Simulation summary

DFT-PBEsol predicts that MgLaCuZn (F4̄3m) has an intrinsic resistivity at 300 K of 34.9 uOhm cm.

DFT (r2SCAN) predicts that WMo₃N₄ (P3̄m1) has an intrinsic resistivity at 300 K of 17.8 uOhm cm.

DFT-PBEsol gives CoNiAl₂ (Cm) an intrinsic resistivity at 300 K of 15.2 uOhm cm.

DFT (r2SCAN) predicts that Sc₂InO (R3̄m) has an intrinsic resistivity at 300 K of 17.1 uOhm cm.

DFT (r2SCAN) predicts that SrGa3Si (I4mm) has an intrinsic resistivity at 300 K of 17.3 uOhm cm.

DFT (r2SCAN) predicts that Sc2Zn3Ge (R-3m) has an intrinsic resistivity at 300 K of 26.9 uOhm cm.

DFT-PBEsol predicts that ScTi₂N₂ (Immm) has an intrinsic resistivity at 300 K of 21.3 uOhm cm.

DFT (r2SCAN) gives TaHfW3 (I4mm) (on the lattice of TaNbW3) an intrinsic resistivity at 300 K of 10.0 uOhm cm.